Calculated properties

Co(CO)3(NO) on Si-precovered (16.1 nm⁻²), Si-terminated CoSi2(111), simulation cell of 1.12 nm² in the surface plane by rev-vdW-DF2 → r(N–O) within the adsorbate 1.45 Å